Simulation summary

When 1T-HfSe2 in P-3m1 (+1.5% biaxial strain in the (0001) plane) is calculated with HSE06, the computed electronic band gap is 1.0 eV. Measurements on unstrained HfSe2 (P-3m1) find a band gap of 1.13 eV.
When ordered Ga0.5In0.5As0.5Sb0.5 in R3m is calculated with PET-MAD-S 1.6 (machine-learned potential) (remark: without LO-TO splitting), the highest optical phonon frequency at Γ is 239 1/cm.
We ran HSE06@PBE on K2HgO2 in I4/mmm (-3% biaxial strain in the (110) plane, other dimensions held) and found that its computed electronic band gap is 3.5 eV.
We ran PBE on InPS4 in I-4 and found that its B0 is 16 GPa.